Simulation summary

crystal; symmetry; functional; result
Sc2SiAs; Cmcm; r2SCAN; "calculated density 4.12 g cm⁻³; ΔE vs. competing phases 31 meV atom⁻¹; cohesive energy 5.10 eV atom⁻¹; Fermi-level density of states 0.30 per eV per atom"
zinc telluride; -; r²SCAN+rVV10, at 0 K, by one route; spontaneous polarization Ps 0 μC/cm2